Simulation summary

Task: estimate the r2SCAN+rVV10//rev-vdW-DF2 result for H transfer from N2H4* to Me-amd* to form HMe-amd* and NH2NH* on Rh(111) (HMe-amd: N,N'-dimethylacetamidine, Me-amd: N,N'-dimethylacetamidinate) (remark: the same calculation in rev-vdW-DF2 missed its lab check; the slab's lower magnetic state isn't used).
Answer: transition-state energy relative to the separately adsorbed reactants 0.48 eV

Q: What does r2SCAN+rVV10//rev-vdW-DF2 give for the elementary step CH2NC* + O* → CHNC* + OH* on Mo(111) (remark: the same calculation in rev-vdW-DF2 missed its lab check)?
A: The transition-state energy relative to the separately adsorbed reactants is 1.10 eV.

Task: estimate the r2SCAN+rVV10//rev-vdW-DF2 result for the reaction Ru(cod)(CO)3* + O* → Ru(cyclo[CCH2CH2CHCHCH2CH2CH])(CO)3* + OH* on Ru(0001) (cod: 1,5-cyclooctadiene) (remark: the same calculation in rev-vdW-DF2 missed its lab check; a ligand is bound by another atom than usual; only an estimate, as no saddle converged).
Answer: transition-state energy relative to the separately adsorbed reactants 2.07 eV

Q: What does optB88-vdW//rev-vdW-DF2 give for the elementary step CCHCHCHCHC* + O* → CCHCHCHCC* + OH* on Ir(111) (remark: the same calculation in rev-vdW-DF2 missed its lab check)?
A: The transition-state energy relative to the separately adsorbed reactants is 1.76 eV.